Computed values

harmonic transition-state theory on r2SCAN+rVV10//rev-vdW-DF2 run on the reaction BH2F* → BHF* + H* on Rh(100) (remark: the same calculation in rev-vdW-DF2 missed its lab check on barriers; no saddle, as the path falls straight to the products; further bonds break past the saddle) finished: log10 of the forward rate constant in s⁻¹ at 200 °C = 12.2, log10 of the forward rate constant in s⁻¹ at 300 °C = 12.2, log10 of the forward rate constant in s⁻¹ at 400 °C = 12.2, log₁₀(k_−1/s⁻¹), reverse step, per site with θ = 1 for each reacting adsorbate, T = 300 °C = -1.5, base-10 logarithm of the reactive sticking coefficient at 300 °C = -0.5
harmonic transition-state theory on RPBE//rev-vdW-DF2 run on reaction BH3* + F* → BH2* + HF* on Mo(321) precovered with 10.8 F per nm², 1.11 nm² cell (remark: the layer rearranges into a higher form than its reference, and a lower one may exist) finished: lg(kf/s⁻¹) at 200 °C, site-normalised, unit coverages = 2.7, lg(kf/s⁻¹) at 300 °C, site-normalised, unit coverages = 4.6, lg(kf/s⁻¹) at 400 °C, site-normalised, unit coverages = 6.0
harmonic transition-state theory on optB88-vdW//rev-vdW-DF2 run on Ru(CH2CHCHCH2)(CO)3* dissociation to Ru(CH2CHCHCH2)(CO)2* + CO* on CO-precovered Ru(0001) (7.5 CO nm⁻²), 1.59 nm² cell (remark: the same calculation in rev-vdW-DF2 missed its lab check on clean surfaces' barriers; the saddle has no imaginary mode on a rigid slab; may be too fast, as any rise to the separated fragments isn't counted) finished: log10 of the forward rate constant in s⁻¹ at 200 °C = 12.7, log10 of the forward rate constant in s⁻¹ at 300 °C = 12.7, log10 of the forward rate constant in s⁻¹ at 400 °C = 12.8, decadic logarithm of the reactive sticking coefficient at 300 °C in the absence of blocking by the layer = 0.0
harmonic transition-state theory on r2SCAN+rVV10//rev-vdW-DF2 run on Ir(CH2CHCH2)(CO)3* dissociation to Ir(CH2CHCH)(CO)3* + H* on CH2CHCH2/Ir(211) with 2.2 CH2CHCH2 species/nm², 1.82 nm² cell (remark: the same calculation in rev-vdW-DF2 missed its lab check on clean surfaces' barriers; it may split as it lands; may be too fast, as any rise to the separated fragments isn't counted) finished: log10 of the forward rate constant in s⁻¹ at 200 °C = 8.3, log10 of the forward rate constant in s⁻¹ at 300 °C = 9.1, log10 of the forward rate constant in s⁻¹ at 400 °C = 9.6